DFT results

OsSbTe in P2₁/c, No. 14 was studied in DFT (r2SCAN), where its rms displacement u_rms of Te along [100] at T = 298 K equals 0.059 angstrom, its root-mean-square displacement of tellurium atoms along b at 298 K equals 0.057 angstrom and its rms thermal displacement of Te atoms parallel to c at 298 K equals 0.058 angstrom.
Within r²SCAN+U, MnLi₃O₄ in Pmn2₁, No. 31 is found to have an rms displacement u_rms of Li along [100] at T = 298 K of 0.108 angstrom, a root-mean-square displacement of lithium atoms along b at 298 K of 0.109 angstrom, an rms thermal displacement of Li atoms parallel to c at 298 K of 0.119 angstrom, an rms displacement u_rms of Mn along [100] at T = 298 K of 0.076 angstrom, a root-mean-square displacement of manganese atoms along b at 298 K of 0.076 angstrom and an rms thermal displacement of Mn atoms parallel to c at 298 K of 0.083 angstrom.
Within DFT (r2SCAN), Pb₄CuS₂O₁₄H₆ in P1̄, No. 2 is found to have an rms displacement u_rms of O along [100] at T = 298 K of 0.144 angstrom, a root-mean-square displacement of oxygen atoms along b at 298 K of 0.134 angstrom and an rms thermal displacement of O atoms parallel to c at 298 K of 0.130 angstrom.
BaSCNCl in P2₁/m, No. 11 was studied in DFT (r2SCAN), where its rms displacement u_rms of Cl along [100] at T = 298 K equals 0.127 angstrom, its root-mean-square displacement of chlorine atoms along b at 298 K equals 0.138 angstrom and its rms thermal displacement of Cl atoms parallel to c at 298 K equals 0.138 angstrom.
GdBi2O4Cl in P4/mmm was studied in DFT (r2SCAN), where its rms thermal displacement of Cl atoms parallel to c at 298 K equals 0.137 angstrom and its rms displacement of Cl perpendicular to c at 298 K equals 0.133 angstrom.
Within DFT (r2SCAN), rooseveltite (BiAsO₄) is found to have an rms displacement u_rms of O along [100] at T = 298 K of 0.100 angstrom, a root-mean-square displacement of oxygen atoms along b at 298 K of 0.109 angstrom and an rms thermal displacement of O atoms parallel to c at 298 K of 0.104 angstrom.
Within r²SCAN+rVV10, BaCaMgAs2 in Cmc21 is found to have an rms displacement u_rms of Ba along [100] at T = 298 K of 0.101 angstrom, a root-mean-square displacement of barium atoms along b at 298 K of 0.097 angstrom, an rms thermal displacement of Ba atoms parallel to c at 298 K of 0.127 angstrom, an rms displacement u_rms of Ca along [100] at T = 298 K of 0.099 angstrom, a root-mean-square displacement of calcium atoms along b at 298 K of 0.111 angstrom and an rms thermal displacement of Ca atoms parallel to c at 298 K of 0.091 angstrom.
V₂MgO₆ in C2/m, No. 12 was studied in DFT (r2SCAN), where its rms displacement u_rms of Mg along [100] at T = 298 K equals 0.096 angstrom, its root-mean-square displacement of magnesium atoms along b at 298 K equals 0.098 angstrom, its rms thermal displacement of Mg atoms parallel to c at 298 K equals 0.091 angstrom, its rms displacement u_rms of V along [100] at T = 298 K equals 0.087 angstrom, its root-mean-square displacement of vanadium atoms along b at 298 K equals 0.067 angstrom and its rms thermal displacement of V atoms parallel to c at 298 K equals 0.069 angstrom.
Cu₄La₄O₄SeS₃ in P4mm, No. 99 was studied in DFT (r2SCAN), where its rms thermal displacement of La atoms parallel to c at 298 K equals 0.079 angstrom, its rms displacement of La perpendicular to c at 298 K equals 0.072 angstrom, its rms thermal displacement of Cu atoms parallel to c at 298 K equals 0.133 angstrom, its rms displacement of Cu perpendicular to c at 298 K equals 0.144 angstrom, its rms thermal displacement of O atoms parallel to c at 298 K equals 0.095 angstrom and its rms displacement of O perpendicular to c at 298 K equals 0.077 angstrom.
monoclinic ScOF in P21/c was studied in DFT (r2SCAN), where its rms displacement u_rms of Sc along [100] at T = 298 K equals 0.061 angstrom, its root-mean-square displacement of scandium atoms along b at 298 K equals 0.060 angstrom, its rms thermal displacement of Sc atoms parallel to c at 298 K equals 0.063 angstrom, its rms displacement u_rms of O along [100] at T = 298 K equals 0.077 angstrom, its root-mean-square displacement of oxygen atoms along b at 298 K equals 0.065 angstrom and its rms thermal displacement of O atoms parallel to c at 298 K equals 0.067 angstrom.
Within DFT (r2SCAN), ThAsO₄F in C2/m, No. 12 is found to have an rms displacement u_rms of O along [100] at T = 298 K of 0.111 angstrom, a root-mean-square displacement of oxygen atoms along b at 298 K of 0.124 angstrom, an rms thermal displacement of O atoms parallel to c at 298 K of 0.100 angstrom, an rms displacement u_rms of F along [100] at T = 298 K of 0.092 angstrom, a root-mean-square displacement of fluorine atoms along b at 298 K of 0.219 angstrom and an rms thermal displacement of F atoms parallel to c at 298 K of 0.090 angstrom.
Within DFT (r2SCAN), BaNd2PdO5 in P4/mbm is found to have an rms thermal displacement of O atoms parallel to c at 298 K of 0.089 angstrom and an rms displacement of O perpendicular to c at 298 K of 0.095 angstrom.
RuCaO₄ in Pbcn, No. 60 was studied in DFT (r2SCAN), where its rms displacement u_rms of Ca along [100] at T = 298 K equals 0.094 angstrom, its root-mean-square displacement of calcium atoms along b at 298 K equals 0.104 angstrom, its rms thermal displacement of Ca atoms parallel to c at 298 K equals 0.109 angstrom, its rms displacement u_rms of Ru along [100] at T = 298 K equals 0.090 angstrom, its root-mean-square displacement of ruthenium atoms along b at 298 K equals 0.090 angstrom and its rms thermal displacement of Ru atoms parallel to c at 298 K equals 0.079 angstrom.
IrCrYO₆ in P3̄1c, No. 163 was studied in r²SCAN+U, where its rms thermal displacement of O atoms parallel to c at 298 K equals 0.085 angstrom and its rms displacement of O perpendicular to c at 298 K equals 0.077 angstrom.
WCa₂O₅ in C2, No. 5 was studied in DFT (r2SCAN), where its rms displacement u_rms of Ca along [100] at T = 298 K equals 0.093 angstrom, its root-mean-square displacement of calcium atoms along b at 298 K equals 0.091 angstrom, its rms thermal displacement of Ca atoms parallel to c at 298 K equals 0.082 angstrom, its rms displacement u_rms of W along [100] at T = 298 K equals 0.072 angstrom, its root-mean-square displacement of tungsten atoms along b at 298 K equals 0.086 angstrom and its rms thermal displacement of W atoms parallel to c at 298 K equals 0.068 angstrom.
Within DFT (r2SCAN), Mg₂BN₂Br in C2/c, No. 15 is found to have an rms displacement u_rms of N along [100] at T = 298 K of 0.082 angstrom, a root-mean-square displacement of nitrogen atoms along b at 298 K of 0.088 angstrom, an rms thermal displacement of N atoms parallel to c at 298 K of 0.096 angstrom, an rms displacement u_rms of Br along [100] at T = 298 K of 0.102 angstrom, a root-mean-square displacement of bromine atoms along b at 298 K of 0.099 angstrom and an rms thermal displacement of Br atoms parallel to c at 298 K of 0.145 angstrom.